We ran PET-MAD-S 1.6+D3(BJ) (machine-learned potential) on In3GaSe4 (space group Pm) and found that its GH is 17.00 GPa, its E_VRH is 43.15 GPa and its Hill-averaged Poisson ratio is 0.269. We ran DFT-LDA on GeBi2Sb2Te7 (space group P-3m1, #164) and found that its GH is 29.15 GPa, its E_VRH is 71.62 GPa, its elastic stiffness c11 is 89.54 GPa, its elastic stiffness c12 is 20.03 GPa, its elastic stiffness c13 is 30.32 GPa and its elastic stiffness c33 is 59.06 GPa. When Sc2InGa2N5 (space group R-3m, #166) is calculated with PET-MAD-S 1.6 (machine-learned potential), the GH is 110.2 GPa, the E_VRH is 283.1 GPa, the elastic stiffness c11 is 404.8 GPa, the elastic stiffness c12 is 152.9 GPa, the elastic stiffness c13 is 100.4 GPa and the elastic stiffness c33 is 447.1 GPa. When altaite (PbTe) is calculated with DFT (PBEsol), the GH is 27.61 GPa, the E_VRH is 68.79 GPa, the elastic stiffness c11 is 127.0 GPa, the elastic stiffness c12 is 4.10 GPa, the elastic stiffness c44 is 15.07 GPa and the Hill-averaged Poisson ratio is 0.246. Experiment gives it a shear modulus of 21.1 GPa (300 K, from measured sound speeds, ultrasonic pulse-echo), a Young's modulus of 56.9 GPa, a C11 of 107.95 GPa (altaite, 298 K), a C12 of 7.68 GPa (302 K, ultrasonic pulse-echo), a C44 of 13.4 GPa (NaCl structure, single crystal, 298 K, ultrasonic) and a Poisson's ratio of 0.26. We ran r2SCAN meta-GGA on Al4Sb3P (space group P-43m, #215) and found that its GH is 35.57 GPa, its E_VRH is 89.70 GPa, its elastic stiffness c11 is 95.96 GPa, its elastic stiffness c12 is 45.80 GPa and its elastic stiffness c44 is 44.96 GPa. When Mn2AgZn (space group P4/mmm, #123) is calculated with PET-OMat-S (machine-learned potential) (remark: not the ground state), the GH is 40.90 GPa, the E_VRH is 105.8 GPa, the elastic stiffness c11 is 132.6 GPa, the elastic stiffness c12 is 45.62 GPa, the elastic stiffness c13 is 75.43 GPa and the elastic stiffness c33 is 113.1 GPa. We ran MACE-MPA-0 (machine-learned potential) on ScGaAl2Se6 (space group R3) and found that its GH is 25.28 GPa, its E_VRH is 67.14 GPa, its elastic stiffness c11 is 102.7 GPa, its elastic stiffness c12 is 51.42 GPa, its elastic stiffness c13 is 42.19 GPa and its elastic stiffness c33 is 108.2 GPa. We ran SevenNet-0 (machine-learned potential) on YHfZr3AlN2 (space group P3m1) and found that its GH is 41.61 GPa, its E_VRH is 112.3 GPa, its elastic stiffness c11 is 184.0 GPa, its elastic stiffness c12 is 87.70 GPa, its elastic stiffness c13 is 96.44 GPa and its elastic stiffness c33 is 195.5 GPa.